Simulation summary

Ba-substituted polar orthorhombic Hf₀.₅Zr₀.₅O₂ with Ba on 3.12% of cation sites and 1.56% of the O sites vacant to compensate it, (001) film, in-plane biaxial strain +3%, a single quasi-random Zr₁₆Hf₁₅BaO₆₃ configuration, best (lowest) unconstrained path found for reversing P in 32 f.u. / HSE06 on r2SCAN+rVV10 geometries (remark: not checked against measurements) / switching barrier: 45.5 meV per formula unit
Ca-Ti co-doped wurtzite AlN with 8.33% Ca and 8.33% Ti on the cation sites, (0001) film, in-plane biaxial strain -2%, a single quasi-random Al₄₀Ca₄Ti₄N₄₈ configuration, best (lowest) unconstrained path found for reversing P in 48 f.u. / PBEsol (remark: not checked against measurements) / switching barrier: 85.9 meV per formula unit
polar orthorhombic (Pca21) Hf0.5Zr0.5O2 with Sc on 12.5% of the cation sites and compensating vacancies on 3.12% of the O sites, (001) film at 0% biaxial strain, one quasi-random Hf14Zr14Sc4O62 cell, lowest unconstrained path found for polarization reversal in 32 formula units / r2SCAN (remark: not checked against measurements) / switching barrier: 24.8 meV per formula unit
Lu-substituted polar orthorhombic HfO₂ with Lu on 6.25% of cation sites and 1.56% of the O sites vacant to compensate it, (001) film, in-plane biaxial strain 0%, a single quasi-random Hf₃₀Lu₂O₆₃ configuration, best (lowest) unconstrained path found for reversing P in 32 f.u. / LDA (remark: not checked against measurements; the path passes a structure below both polar states) / switching barrier: 33.5 meV per formula unit
La/P co-substituted Pca2₁ Hf₀.₅Zr₀.₅O₂ (La on 3.12% of cation sites, P on 3.12% of cation sites), fully relaxed at zero stress, one Hf₁₅Zr₁₅LaPO₆₄ special quasirandom structure, uniform switching path that exchanges the polar and spacer layers / HSE06 on r2SCAN+rVV10 geometries (remark: not checked against measurements) / switching barrier: 53.4 meV per formula unit
La-substituted polar orthorhombic HfO₂ with La on 6.25% of cation sites and 1.56% of the O sites vacant to compensate it, (001) film, +2% biaxial strain, Hf₃₀La₂O₆₃ SQS cell, homogeneous polarization switching via Pbcm with O crossing the cation planes / HSE06 on r2SCAN+rVV10 geometries (remark: not checked against measurements) / switching barrier: 193.2 meV per formula unit
Sc,H-codoped polar orthorhombic Hf₀.₅Zr₀.₅O₂ (Pca2₁) with Sc on 6.25% of cation sites and H on 3.12% of anion sites, stress-free, single Hf₁₅Zr₁₅Sc₂O₆₂H₂ special quasirandom structure, collective polarization reversal through the Pbcm intermediate with oxygen crossing the cation planes / HSE06 on r2SCAN+rVV10 geometries (remark: not checked against measurements) / switching barrier: 170.4 meV per formula unit
wurtzite GaN with Mg on 16.7% of the cation sites and Ta on 8.33% of the cation sites, stress-free, one quasi-random Ga36Mg8Ta4N48 cell, uniform polarization reversal through the layered hexagonal structure / r2SCAN+rVV10 (remark: not checked against measurements) / switching barrier: 318.7 meV per formula unit / energy of the reversed state relative to the start, with the dopants left in place: 4.6 meV per formula unit / spontaneous polarization (half the charge switched along c): 129.0 μC/cm²
Gd-substituted polar orthorhombic HfO₂ with Gd on 12.5% of cation sites and 3.12% of the O sites vacant to compensate it, ε = 0% (biaxial), (111) film, Hf₂₈Gd₄O₆₂ SQS supercell, uniform P reversal, spacer and polar layers trading places / LDA (remark: not checked against measurements; includes an atom's hop to another site) / switching barrier: 45.9 meV per formula unit / energy of the reversed state relative to the start, with the dopants left in place: 37.2 meV per formula unit / spontaneous polarization (half the charge switched along c): 44.5 μC/cm²
wurtzite-type BeO with magnesium substituted on 4.17% of the cation sites, σ = 0, Be₄₆Mg₂O₄₈ SQS (one configuration), lowest path found for P reversal of 48 f.u., no constraint on the path / r2SCAN+rVV10 (remark: not checked against measurements) / switching barrier: 52.3 meV per formula unit
polar orthorhombic (Pca2_1) Hf₀.₅Zr₀.₅O₂, Al on 6.25% of cation sites, Gd on 6.25% of cation sites, compensating O vacancies on 3.12% of O sites, σ = 0, Hf₁₄Zr₁₄Al₂Gd₂O₆₂ SQS (one configuration), lowest path found for P reversal of 32 f.u., no constraint on the path / r2SCAN+rVV10 (remark: not checked against measurements) / switching barrier: 46.7 meV per formula unit
wurtzite-type ZnO with manganese substituted on 33.3% of the cation sites, σ = 0, Zn₃₂Mn₁₆O₄₈ SQS (one configuration), lowest path found for P reversal of 48 f.u., no constraint on the path / r2SCAN (remark: not checked against measurements; an electronic state is unsure; a structure has almost no gap, so the k-mesh may be too coarse; its saddle is one of uniform reversal) / switching barrier: 82.4 meV per formula unit
Mg-substituted polar orthorhombic HfO₂ with Mg on 6.25% of cation sites and 3.12% of the O sites vacant to compensate it, (111) film, 0% biaxial strain, Hf₃₀Mg₂O₆₂ SQS cell, homogeneous polarization switching via Pbcm with O crossing the cation planes / HSE06 on r2SCAN+rVV10 geometries (remark: not checked against measurements) / switching barrier: 192.6 meV per formula unit
polar orthorhombic Hf₀.₅Zr₀.₅O₂ (space group Pca2₁), (101) film, in-plane biaxial strain +2%, a single quasi-random Hf₁₆Zr₁₆O₆₄ configuration, best (lowest) unconstrained path found for reversing P in 32 f.u. / r2SCAN (remark: not checked against measurements; its saddle is one of uniform reversal) / switching barrier: 37.7 meV per formula unit
La/Ta co-substituted Pca2₁ Hf₀.₅Zr₀.₅O₂ (La on 6.25% of cation sites, Ta on 6.25% of cation sites), (001) film, 0% biaxial strain, Hf₁₄Zr₁₄La₂Ta₂O₆₄ SQS cell, homogeneous polarization switching via Pbcm with O crossing the cation planes / LDA (remark: not checked against measurements) / switching barrier: 139.0 meV per formula unit / energy of the reversed state relative to the start, with the dopants left in place: -0.2 meV per formula unit / spontaneous polarization (half the charge switched along c): 68.3 μC/cm²
Sr/Nb co-substituted Pca2₁ HfO₂ (Sr on 3.12% of cation sites, Nb on 6.25% of cation sites), σ = 0, Hf₂₉Nb₂SrO₆₄ SQS (one configuration), lowest path found for P reversal of 32 f.u., no constraint on the path / r2SCAN (remark: not checked against measurements) / switching barrier: 60.7 meV per formula unit